First-principles data

Calculations on Sc on Hf's site next to W on Hf's site in monoclinic HfO2 (P21/c) (charge +1) with r2SCAN meta-GGA (remark: such values missed their lab check) yield an initial-state ΔEB(O 1s), defective minus perfect crystal, for a single atom 3.0 Å from the defect centre (lower signed value of 2 site types there) of 0.08 eV, an initial-state O 1s core-level binding energy shift relative to the pristine crystal for an atom 3.0 Å from the defect center (higher value of 2 inequivalent site types at that distance) of 0.78 eV, an initial-state O 1s core-level binding energy shift relative to the pristine crystal for an atom 3.3 Å from the defect center of 0.87 eV, an initial-state O 1s core-level binding energy shift relative to the pristine crystal for an atom 3.4 Å from the defect center of -0.05 eV, an initial-state ΔEB(O 1s), defective minus perfect crystal, for a single atom 3.8 Å from the defect centre (lower signed value of 2 site types there) of -0.06 eV and an initial-state O 1s core-level binding energy shift relative to the pristine crystal for an atom 3.8 Å from the defect center (higher value of 2 inequivalent site types at that distance) of 0.64 eV.

Calculations on the Cr_Ti defect in rutile titanium dioxide (P42/mnm) (charge -1, spin 3/2, about D2h symmetry, nucleus: Cr with 6 O at 1.98 to 2.00 Å, part of the defect and with the most spin) with DD-PBE0 on HSE06 geometries yield a Voronoi spin population of the atom of 2.769 electrons.

Calculations on the (Sc_Al + Li_Al) complex in wurtzite aluminum nitride (charge 0, spin 1, about Cs symmetry, nucleus: Al with 4 N at 1.87 to 1.91 Å, 1.91 Å from the atom with the most spin, mean of 2 alike) with r²SCAN on HSE06 geometries yield an aluminum-27 nuclear quadrupole coupling eQV_zz/h of 5.33 MHz and a Voronoi spin population of the atom of 0.000 electrons.

Calculations on the (La_Zr + La_Zr) complex in zircon (ZrSiO4) (charge +2, spin 2, about C2 symmetry, nucleus: O with 1 Si at 1.65 Å and 1 Zr at 2.12 Å, with the most spin, mean of 2 alike) with r²SCAN on HSE06 geometries (remark: the defect's images may have set the spin's place; in a test radical the isotropic part was over 25% off the all-electron value) yield a ¹⁷O isotropic hyperfine coupling constant of -18.7 MHz and an anisotropic ¹⁷O hyperfine coupling constant b (A∥ = a + 2b) of -21.1 MHz.

With HSE06 ΔSCF on r²SCAN+rVV10 geometries, we obtain for a Ga atom (in C2H6Ga; bonded to 2 C, and to F and O of the surface) of reacted GaMe3 (split into C2H6Ga (on F and O) and CH3 (on Zn)) on fluorinated wurtzite ZnO(10-10), with 11.9 F per nm² (coverage 0.75 per nm²) (remark: its lab check passed, but had no case like this; the surface is metastable, as it has a lower form; its calibration, in a metal, may not carry over; other products may be lower) a Ga 2p3/2 BE (vs. E_vac of the adsorbate-free surface, one-point calibration to experiment) of 1123.69 eV.

With RPBE on r²SCAN geometries, we obtain for vacancy-mediated Ca diffusion in hexagonal Ti (titanium) (P63/mmc) (substitutional on the Ti site, paired with V_Ti) (remark: not checked against measurements; a structure wasn't relaxed in its final electronic state) a migration energy for three-dimensional diffusion of 0.89 eV, a maximum saddle-point energy of the dopant-moving jumps, with the lowest dopant–vacancy pair as zero of 0.89 eV and a solute–vacancy binding energy (positive = attractive) of 0.62 eV.

Calculations on the etch step *Ir + *OH + HCl(g) → *Ir-Cl + H2O(g) (HCl turning OH into H2O; once the site has reacted with 1 HCl) on (110)-oriented IrO2 with a clean surface (surface area of 1.20 nm² per cell) with RPBE//r²SCAN+rVV10 (remark: not checked against measurements; other bonds change too) yield an energy of reaction at the most favorable site found, from isolated reactants to desorbed products of -0.15 eV.

With LDA on r²SCAN+rVV10 geometries, we obtain for a short-circuited metal-insulator-metal stack (metal: Mo(110), insulator: wurtzite Al0.67Sc0.33N(0001)) (8 cation planes thick, ordered alloy with zigzag chains of the rarer cation, bcc Mo strained to fit the film, single domain, with In in place of all the outermost cations at its top interface) (remark: not checked against measurements; an interface reacted) a Δ[(φn,top + φn,bottom)/2] between polarization states (up − down) of -0.38 eV and an excess energy of the P↑ state over the P↓ state of -0.52 J/m².

With RPBE ΔSCF on r²SCAN+rVV10 geometries, we obtain for a C atom (bonded to H and 2 C, and to Ru of the surface; one of 2 alike) of intact adsorbed NiCp2 on Ru(0001) with one hcp-bound O atom per four top-layer Ru atoms (2×2 periodicity) (0.99 nm⁻² coverage) (remark: not checked against measurements; partly dissociated, with a bond stretched by over 18%) an EB(C 1s) + Φ(adsorbate-free surface) − EB(C 1s of C bonded to 4 H in gas-phase CH4) of -2.44 eV.

Calculations on a Zn atom (bonded to 5 O; to 4 O without the defect; 2.78 Å from the defect) at interstitial H (charge -1; as a hydroxyl; nearest metals Ga at 2.6 Å, In at 2.7 Å, In at 2.7 Å, Zn at 2.8 Å and Zn at 2.8 Å) in a-InGaZnO (In:Ga:Zn = 3:1:2) with r2SCAN meta-GGA (remark: not checked against measurements; a learned potential made the glass; metals trap two of the electrons, and in HSE06 such forms are almost never as stable as charge +1; includes a lasting rearrangement of the glass; without the cell's charged background, about 0.2 eV higher per unit of positive charge; with the core hole its sign may differ) yield a Zn 1s BE shift (initial state only) vs. mean Zn BE of the defect-free film of 0.07 eV and a change in the atom's initial-state Zn 1s binding energy on introducing the defect of -0.25 eV.

Calculations on gaseous GaMe2(NH2) (name: amidodimethylgallium) with G0W0@ωB97X-D3(BJ)//ωB97X-D3(BJ) yield a binding energy of occupied level 1 counted down from the HOMO, degenerate levels counted once of 9.5 eV.

Calculations on a Zn atom (with a share of the trapped electrons; neighbours O at 1.97, 2.00 and 2.10 Å; nearest metal In at 2.54 Å; 1.42 Å from the defect) at an O vacancy (charge 0; the missing O was bonded to 2 In, 1 Ga and 1 Zn; nearest metals Zn at 1.4 Å, In at 1.8 Å, In at 2.3 Å, Ga at 2.7 Å and Ga at 3.8 Å) in a-InGaZnO (In:Ga:Zn = 2:3:1) with LAK on r²SCAN geometries (remark: such values missed their lab check; a learned potential made the glass; the sign means little, as η is near 1) yield a ⁶⁷Zn quadrupolar coupling constant C_Q of -18.0 MHz and an electric field gradient asymmetry parameter of 0.95.

With optB88-vdW//rev-vdW-DF2, we obtain for the breakup of surface-bound HCOOH into adsorbed HCO and OH fragments on the (111) face of rhodium already carrying 3.0 PF3 per square nanometer (in-plane cell area 1.01 nm²) (remark: the same calculation in rev-vdW-DF2 missed its lab check on clean surfaces' barriers; the barrier may be too high, as the path starts above the reactants' lowest state) an Ea from the adsorbed reactant of 0.59 eV and a reverse barrier height, Eb,rev, from products at infinite separation on the surface of 0.53 eV.

Calculations on two MoSSe layers stacked halfway between AbA BcB and AbA CaC, the top one Se-Mo-S and the bottom one S-Mo-Se from below (εxx = εyy = -2%, atomic planes listed from the bottom, A/B/C for anions and a/b/c for cations) with rev-vdW-DF2 (remark: not checked against measurements; sensitive to the choice of valence shells) yield an energy difference ΔE with respect to the AbA BcB stacking order of 13.68 meV per unit cell and an interlayer distance between facing atomic planes of 3.357 Å.

With r2SCAN meta-GGA, we obtain for the (S_Ge + Al_Ge) complex in germanium-I (spin magnetic moments of 1 and 0 μB in charge states 0 and -1, respectively) (remark: it has rearranged away from the named sites; one charge would lose its carrier to a band; depends on the cell's size; one vibration describes it poorly; such barriers missed their lab check, and real ones can be far lower) a classical barrier to electron trapping by the defect in charge state 0, from configuration-coordinate curves of 0.18 eV.

Calculations on the reaction O-H* + (O)2SiH(NMe2)* → (O)3SiH* + HNMe2 (later ligand exchange; following O-H* + SiH(NMe2)3 → O-SiH(NMe2)2* + HNMe2 and then O-H* + O-SiH(NMe2)2* → (O)2SiH(NMe2)* + HNMe2; the grafted Si is bonded to two O of the surface) on hydroxylated α-Al2O3(0001), with 15.3 bridging OH per nm² (1.37 nm² cell) with RPBE//r²SCAN+rVV10 (remark: r2SCAN+rVV10 missed its lab check on barriers; a higher saddle may lie on the way; the by-product is still bonded) yield an activation barrier for the reverse reaction, starting from the adsorbed products of 0.82 eV.